Zn2SnO4 (P4122), with 6.25% of Zn replaced by Sb (1.5 × 10^21 cm^-3), ordered neutral dopants, site CN = 4 (O neighbors), undoped-host lattice (r2SCAN), site sym. 2, w/o SOC; LAK on r²SCAN geometries (remark: not checked against measurements); theoretical band centre of the Sb s gap band above the VBM: 1.08 eV; theoretical bottom of the Sb s in-gap level, above E_VBM: 0.81 eV; theoretical top of the antimony s level in the band gap relative to the valence band maximum: 1.16 eV; percentage occupation of the Sb s level in the gap: 100 %; share on Sb of the Sb s level in the gap: 29 %